Computed values

Task: estimate the HSE06 hybrid DFT result for BaAs (P$\bar{6}$2m).
Answer: theoretical minimum direct band gap 1.10 eV and theoretical band gap with SOC 0.89 eV